Simulation summary

With PBE+D3(BJ), we obtain for Cs₄Si₂AsP₃ (space group Cm, no. 8) (remark: doubtful: it includes the strain energy of another functional's geometry) a mixing enthalpy with respect to Ibam Cs₂SiP₂ and Ibam Cs₂SiAs₂ of 1.228 meV atom⁻¹.